Formula, System, Theory, Remark, Result
alpha-cristobalite SiO2 (101) surface carrying 4.9 × 10¹⁴ NH2/cm², "band of the N-C stretch of CH2 bonded to C and N (mixed with the N-C stretch of CH3 bonded to N; skeletal bend at Hf bonded to five N; 2 modes per cell) at the reacting site after the step N-H* + Hf(NEtMe)4 → N-Hf(NEtMe)3* + HNEtMe, 1.6 nm² supercell", rev-vdW-DF2, one of several forms of this termination; the product may have lower forms, mean bond distance of the stretching bonds 1.458 Å
"silicon (001) (clean, 2x1 reconstruction)", "band of the Si-H stretch of SiH bonded to three Si (one mode per cell) at the reacting site after the step AsH3(g) → AsH2* + H* (at the two atoms of one dimer (bare Si and bare Si)), 2.4 nm² supercell", PBEsol, the product may have lower forms, mean bond distance of the stretching bonds 1.506 Å
β-Si3N4(0001) with 6.0 NH2 and 6.0 NH per nm², "band of the symmetric N-H stretch of weakly hydrogen-bonded NH2 bonded to Si (4 modes per cell) at the reacting site before the step N-MoF5* + N2H4 → N-MoF4(NHNH2)* + HF (earlier: MoF6 binds at N-H and loses F as HF; one surface proton had also moved), 1.5 nm² cell", r²SCAN+rVV10, -, "mean bond distance of the stretching bonds 1.012 Å; interatomic force constant along the bond axis, from the Cartesian Hessian 41.8 eV/Å²; hydrogen-bond length from H to F or N 2.40 Å"